[r2SCAN] tetragonal CsRbAgF6 [#119]: mass loss as F2 in the first decomposition step = 2.9 %
[rev-vdW-DF2] rhombohedral Sb2Te3: calculated density = 6.35 g/cm³, Fermi-level density of states = 0.00 per eV per atom; vs experiment: density 6.488 g/cm³
[PBE] cubic LaAuPb [#216]: calculated density = 10.11 g/cm³, crystal binding energy relative to isolated atoms = 4.16 eV atom⁻¹, Fermi-level density of states = 0.02 per eV per atom
[r2SCAN] tetragonal SrFeN2 [#122]: largest site-resolved magnetic moment = 2.35 Bohr magnetons, spontaneous magnetization = 0.00 T, absolute value of the spin polarization at E_F = 0.0 %, lowest energy among non-FM spin configurations, referenced to FM = -386 meV per magnetic atom
[r2SCAN] tetragonal YNi2Si2 [#129]: calculated density = 5.95 g/cm³, signed distance to the hull of all other phases (positive above) = -55 meV/atom, crystal binding energy relative to isolated atoms = 5.42 eV atom⁻¹, Fermi-level density of states = 0.50 per eV per atom
[r2SCAN] orthorhombic Ba4Fe4O11 [#38]: calculated E_g^dir = 0.83 eV
[PBE0] fluorite-type BaF2: calculated E_g^dir = 9.62 eV, calculated density = 4.88 g/cm³; vs experiment: smallest direct gap 11.0 eV (fluorite, single crystal, Γ15-Γ1 interband transition, above exciton peak, reflection spectra), density 4.89 g/cm³ (fluorite, single crystal)
[r2SCAN+U] orthorhombic CaScMoO4 [#62]: calculated density = 4.90 g/cm³, signed distance to the hull of all other phases (positive above) = -8 meV/atom
[the learned potential PET-OMATPES, at its own relaxed structure and not DFT's] tetragonal TiFe2GaAs [#139]: volume after relaxation with a machine learning potential = 13.24 Å^3/atom, E_f (MLIP energies, MLIP-relaxed geometries) = -0.277 eV atom⁻¹, MLIP energy above competing phases (MLIP-relaxed structures) = 217 meV/atom
[r2SCAN] tetragonal CsMgCuC4 [#119]: calculated density = 3.05 g/cm³, signed distance to the hull of all other phases (positive above) = 567 meV/atom, crystal binding energy relative to isolated atoms = 4.77 eV atom⁻¹
[HSE06] trigonal Mg3Zn3As4 [#156]: calculated bandgap = 0.9 eV
[r2SCAN+rVV10] tetragonal Tl2CaGeTe4 [#121]: mean atomic volume = 33 Å^3/atom
[HSE06] tetragonal K2NiO2 [#139]: calculated E_g^dir = 4.08 eV
[r2SCAN] EuO(OH) [P21/m]: calculated bandgap = 0.2 eV
[the learned potential PET-OMATPES, at its own relaxed structure and not DFT's] tetragonal CeRuCu [#129]: volume after relaxation with a machine learning potential = 17.85 Å^3/atom, E_f (MLIP energies, MLIP-relaxed geometries) = -0.248 eV atom⁻¹, MLIP energy above competing phases (MLIP-relaxed structures) = 48 meV/atom
[r2SCAN+rVV10] rhombohedral Tl3WO3F3 [#146]: calculated density = 8.41 g/cm³, signed distance to the hull of all other phases (positive above) = -24 meV/atom, crystal binding energy relative to isolated atoms = 4.76 eV atom⁻¹
[r2SCAN] ScVW2B6 [Amm2]: mean atomic volume = 9 Å^3/atom
[PBE] CsTe [Pm-3m]: formation enthalpy = -0.6 eV atom⁻¹
[r2SCAN] hexagonal K2Ti(TeO3)3 [#176]: calculated E_g^dir = 3.03 eV, calculated band gap with SOC = 2.85 eV
[HSEsol] Cs2ZnBrCl3 [Pnma]: mean atomic volume = 34 Å^3/atom
[PBE] tetragonal Co2CrSi [#139]: total magnetic moment per atom = 0.0 Bohr magnetons per atom
[r2SCAN+U] monoclinic Li3Fe2O5 [#12]: calculated density = 4.06 g/cm³, signed distance to the hull of all other phases (positive above) = 20 meV/atom
[r2SCAN] triclinic Li3Co2(PO4)(P2O7) [#1]: largest site-resolved magnetic moment = 2.61 Bohr magnetons, spontaneous magnetization = 0.00 T, lowest energy among non-FM spin configurations, referenced to FM = -2 meV per magnetic atom
[r2SCAN+D4] cubic GeAs [#225]: mean atomic volume = 19 Å^3/atom